| compound | system | method | remark | result |
|---|---|---|---|---|
| amorphous In-Ga-Zn oxide (In:Ga:Zn = 2:1:2) | O atom (bonded to 2 In and 1 Zn; 2.94 Å from the defect) at an O vacancy (charge +2; the missing O was bonded to 1 In, 1 Ga and 2 Zn; nearest metals Ga at 2.1 Å, Zn at 2.4 Å, In at 2.6 Å, Zn at 2.8 Å and In at 3.1 Å) | r2SCAN | such values missed their lab check; a learned potential made the glass; includes a lasting rearrangement of the glass | ¹⁷O quadrupole coupling constant (C_Q) 4.89 MHz; quadrupolar asymmetry 0.27 |
| bare rutile TiO2(110) | adsorbed product of the step InMe3 → InMe2* + Me*, coverage 0.87 per nm² | r2SCAN on r2SCAN+rVV10 geometries | the product may have lower forms | ΔE_vac (adsorbate-covered minus adsorbate-free surface) -0.87 eV |